Computed values

r2SCAN+rVV10 gives the BaMoO₃(100)/Zr₃Te(100) interface a work per unit area to separate the interface into two free surfaces of 3.13 J/m², a shortest interatomic distance across the interface of 2.10 Å and a contact potential difference of -0.0233 eV. r2SCAN+rVV10 gives P-3m1 ZrTe2(0001) on P4/mmm FePt(101) a work per unit area to separate the interface into two free surfaces of 1.07 J/m², a shortest interatomic distance across the interface of 2.62 Å and a contact potential difference of 0.287 eV. r2SCAN+rVV10 gives the AgAlO₂(101̄0)/InGaSb₂(112) [zincblende (110)] interface a work per unit area to separate the interface into two free surfaces of 0.899 J/m², a shortest interatomic distance across the interface of 1.87 Å and a dipole potential step across the interface of -0.287 eV. r2SCAN+rVV10 predicts that the ThSiO₄(100)/Cu₃AsS₄(010) interface has a work per unit area to separate the interface into two free surfaces of 0.916 J/m², a shortest interatomic distance across the interface of 2.03 Å and a dipole potential step across the interface of -0.329 eV. r2SCAN+rVV10 with HSE06 band edges predicts that Fm-3m Ca(111) on Pnma LaYO3(110) (remark: this method failed a lab check: a barrier's change between two metals on one substrate) has a barrier height ΦBn of 2.00 eV and a barrier height ΦBp of 4.36 eV. a dielectric-dependent hybrid + SOC gives the β-AlGaO₃/β-Al₀.₅Ga₁.₅O₃ interface, pseudomorphic on β-Al₀.₅Ga₁.₅O₃(2̄01) a conduction band discontinuity ΔEc (positive if higher in β-Al₀.₅Ga₁.₅O₃) of -0.506 eV, a calculated band gap Eg of β-AlGaO₃ of 6.23 eV and a calculated band gap Eg of β-Al₀.₅Ga₁.₅O₃ of 5.55 eV. r2SCAN+rVV10 gives the CoAl₂O₄(111)/WSe₂(0001) interface a work per unit area to separate the interface into two free surfaces of 0.292 J/m², a shortest interatomic distance across the interface of 2.70 Å and a dipole potential step across the interface of 0.483 eV. r2SCAN+rVV10 gives SnS on ZrSSe an interlayer adhesion energy of 18.0 meV/Å², a vdW gap width of 3.28 Å and an interlayer dipole step of -0.355 eV. r2SCAN+rVV10 predicts that Pm-3m NdCd(110) on R-3 MnTiO3(01-12) has a shortest interatomic distance across the interface of 2.33 Å and a dipole potential step across the interface of 0.0894 eV. r2SCAN+rVV10 with HSE06 band edges predicts that the SnO(001)/cubic PbTiO₃(100) heterojunction has a valence band discontinuity ΔEv (positive if higher in SnO) of 1.09 eV and a conduction band discontinuity ΔEc (positive if higher in SnO) of -1.37 eV. r2SCAN+rVV10 with HSE06 band edges predicts that the InN(101̄0)/Bi₂MoO₆(110) heterojunction has a valence band discontinuity ΔEv (positive if higher in InN) of 1.19 eV and a conduction band discontinuity ΔEc (positive if higher in InN) of -1.17 eV. HSE06 with r2SCAN's spin-orbit shift predicts that PtSTe on ZrNBr (remark: unreliable, as it has next to no gap) has a calculated band gap Eg of ZrNBr of 2.58 eV and a calculated band gap Eg of PtSTe of 1.23 eV.